Computed values

At the RPBE//rev-vdW-DF2 level, *RuOF₄ → *RuF₄ + *O on Ru(0001) predosed with aluminum to 13.8 atoms nm⁻² (periodic surface cell of 1.02 square nanometres) (remark: no saddle, as the path falls straight to the products; further bonds break past the saddle; the top lies below the separated reactants or products) shows an energy of the highest point on the proposed path relative to the gas-phase reactant of -6.42 eV. At the optB88-vdW//rev-vdW-DF2 level, the surface reaction Si₂H₆* → SiH₃SiH₂* + H* on silicon-terminated NbSi₂(10-12) precovered with 7.8 CH₃O/nm² (periodic surface cell of 1.53 square nanometres) (remark: the same calculation in rev-vdW-DF2 missed its lab check on clean surfaces' barriers; the surface itself rearranges; the barrier may be far too high, as the top wasn't joined to the reactant; no saddle, as the path falls straight to the products) shows an energy of the highest point on the proposed path relative to the gas-phase reactant of 0.91 eV.